First-principles data

CCHCHCHCHCC adsorbed on Al/Cu-terminated θ-CuAl2(101) was studied in rev-vdW-DF2, where its adsorbate net charge from Bader charge analysis equals -3.89 e, its ΔWF on adsorption, 1.41 nm² per adsorbate equals -0.21 eV and its upper end of the adsorbate's harmonic vibrational spectrum equals 3054 cm⁻¹.

Within r2SCAN+rVV10, Mo(CO)6 adsorbed on a free monolayer of MoS2, with one top S in 16 missing (coverage 0.72 per nm², intact) (remark: at best metastable, as a reacted form is lower in r2SCAN+rVV10) is found to have a Q_Bader(adsorbate), net of -0.04 e and an adsorption-induced vacuum level shift of -0.03 eV.

Within rev-vdW-DF2, RuO(cymene) adsorbed on Ru(10-11) (cymene: p-cymene) (remark: an adsorbate's ring lies on the surface, and has nearly left its metal) is found to have an adsorbate net charge from Bader charge analysis of -0.97 e, a ΔWF on adsorption, 1.59 nm² per adsorbate of -0.98 eV and an upper end of the adsorbate's harmonic vibrational spectrum of 3036 cm⁻¹.

SiMe2(NMe2)2 adsorbed on bare TiN(111), ending in Ti (not dissociated, surface concentration 1.08E14 cm-2) was studied in r2SCAN+rVV10 (remark: the slab's magnetism is unchecked; the slab's magnetism is probably much exaggerated; at best metastable, as a reacted form is lower in r2SCAN+rVV10), where its Q_Bader(adsorbate), net equals -0.50 e, its adsorption-induced work function change equals -1.93 eV and its absolute value of the Hirshfeld magnetic moment on the adsorbate equals 0.68 Bohr magnetons.